Computed values

RbY21Ni14Si14Cl14 (R-3, No. 148) by r2SCAN+rVV10 => net magnetization 0.00 Bohr magnetons per atom
CsTi4W6In4 (P4/mmm, No. 123) by GGA-PBEsol => V/N 21.8 Å^3/atom
BaAgP (P63/mmc, No. 194) by r²SCAN => high-frequency dielectric constant ε∞ (r2SCAN) 10.83
(C6H10N2)Br2 (P-1, No. 2) by r2SCAN+rVV10 => volumetric mass density 2.15 g/cm3, E_hull (compound itself excluded from the hull) 145 meV atom⁻¹, cohesive energy 4.35 eV per atom
LiPr2Ni2 (Immm, No. 71) by r²SCAN => modulus of rigidity (G) 13 GPa, tensile modulus 37 GPa
Au6Ga2Al (P-62m), no spin by r²SCAN => volumetric mass density 14.69 g/cm3, cohesive energy 3.45 eV per atom, DOS at EF 0.239 per eV per atom
Cs2InGaTeS3 (C2/c, No. 15) by HSE => theoretical electronic band gap 3.17 eV
NaHgZn2InTe5 (P212121) by r2SCAN+rVV10, for its lowest face => surface formation energy per unit area 0.35 J m⁻², surface IP 5.06 eV
AgGaP2S6 (P-31c, No. 163) by r2SCAN+rVV10 => ΔHf -0.40 eV per atom
BaAc2GeSe2 (Pmmn) by r2SCAN+rVV10 => ΔHf -1.87 eV per atom
Sc7Pd39Sn8SiB (Imm2, No. 44), (110)-oriented surface by r²SCAN => E_surf 1.32 J m⁻²
Li2CdSiSe4 (Pmn21) by HSE06+D3 => ΔHf -0.95 eV per atom
SrAgAsS3 (P213, No. 198) by r²SCAN => modulus of rigidity (G) 8 GPa, tensile modulus 22 GPa
Rb7LiPb8O12 (P1) by r²SCAN => V/N 24.1 Å^3/atom
HfTi2 (P6/mmm, No. 191) by r²SCAN => volumetric mass density 7.94 g/cm3, cohesive energy 5.28 eV per atom, DOS at EF 0.568 per eV per atom
MgNi3B (Pm-3m, No. 221) by r2SCAN+rVV10 => modulus of rigidity (G) 59 GPa, tensile modulus 159 GPa